Calculated properties

With MACE-MPA-0 (machine-learned potential), we obtain for GeO$_4$Pb$_2$ (space group Pmc2$_1$) (remark: doubtful: it relaxed to a cell whose proportions differ from the given one's by over 8%) a formation energy referenced to the P42/mbc phases of Pb$_3$O$_4$ and Ge$_3$O$_4$ of 79.28 meV/atom. Calculations on the (0001) face of Al$_3$Ir (space group P6$_3$/mmc) (3.9 Å film) with LDA yield a D(E) averaged from about 0.2 eV below to about 0.2 eV above E$_F$ of 1.512 states/eV per atom. With LAK, we obtain for Bi3GaS3Te3 (space group Pm) a calculated E$_g$ of 0.9 eV. Calculations on the neutral point defect V$_{F}$ (next to 1 Ni) in a sheet of Bi$_2$F$_8$Ni (33-atom cell) with HISS (remark: doubtful) yield a VBM depth below vacuum of 6.0 eV.